Crystal, Symmetry, Case, Theory, Remark, Result
MgIn₅, "P6̄2m, #189", "(101̄0)-oriented surface, t_film = 10.1 Å", GGA-PBE, -, surface energy γ 0.36 J m⁻²
Mg₂AlIn, "P2/m, #10", "neutral interstitial Al, 32 atoms per supercell, pure elements as reference", r²SCAN, doubtful, E_form 0.99 eV
SnPt₃S₂Se₆, "P3m1, #156", "P incorporated on the Se sublattice (site 6 of 6), 1 of 24 replaced", r2SCAN+D3(BJ), -, average DOS within approximately ±0.4 eV of the Fermi level 0.145 states/eV per atom
HfTiO₄, "Pmc2₁, #26", "(110)-oriented surface, t_film = 10.7 Å", GGA-PBE, -, E_vac − E_CBM 4.30 eV